Compound  Symmetry  System  Functional  Remark  Magnetic moment [μB/atom]  experiment
PbFe3Te2  P63/mmc  lattice parameters set to Fe3GeTe2 values  rVV10  -  1.04  -
ErMoO4  I41/amd  -  r²SCAN  doubtful  0.33  -
Au4CoRu4  I4/mmm  ε_biax = -2.4% in the (100) plane  HISS  -  1.21  -
PtRh5Fe2  I4/mmm  -  r²SCAN  -  1.03  -
SrMnAs2  I4/mmm  at 1.5 GPa  GGA-PBEsol  -  0.00  -
Mn3Ge  P63/mmc  at p = 12 GPa  SOGGA  -  1.00  Mn3Ge (D0_22, I4/mmm) at ambient pressure: saturation moment per atom 0.23 μB (298 K, composition Mn3.4Ge)
L12 Pt3Fe  -  at p = 2.5 GPa  GGA-PBEsol  not the ground state  1.07  Pt3Fe (disordered, Fm-3m) at ambient pressure: saturation moment per atom 1 μB (disordered by plastic deformation, 24.9 at.% Fe)
Ni2Na2TeO6  C2/m  -  r²SCAN  -  0.00  -
TiMoVO6  P-31c  -  r²SCAN  -  0.33  -
Mn6BGe2  P-62m  under uniaxial strain of +1.5% in the [11-20] direction  GGA-PBEsol  -  0.78  -
La2MnIr4As3  P-4m2  -  PBEsol+SOC  not the ground state  0.21  -
VSnNbS6  Cm  -  MS-B86bl  -  0.21  -
β-V2Mn2O7  -  (001) in-plane biaxial strain of -2.4%, no out-of-plane cell relaxation  MN15  -  0.91  -
ScMnCl5  C2/c  spins up-up-down-down  GGA-PBEsol  -  0.00  -
ordered FeIr2In0.75Ga0.25  Pm-3m  lattice parameters set to Fe4Co8In3Ga values  AM05  -  1.00  -
FePtNi14  Amm2  -2.25% biaxial strain in the (100) plane  GGA-PBEsol  -  0.70  -
HfCrCN  Imma  -  r²SCAN  -  0.68  -
Fe4Pd3Pt  I4/mmm  -  r²SCAN  -  1.72  -
VCr2CdO6  R3  ordered R3 structure with 38% unlike-atom pairs  GGA-PBEsol  -  0.70  -
CrTaZrC  P-6m2  -  LDA  -  0.12  -
CdLa2MnO6  R-3  -  vdW-DF-cx  -  0.30  -
Fe7Co3PdNi3  P4mm  +5.4% shear strain between [001] and [100]  rVV10  -  1.80  -
TiMnCo6  P4/mmm  -  BEEF-vdW  doubtful  1.23  -
CoLaGe  P4/nmm  -  PBEsol+SOC  -  0.12  -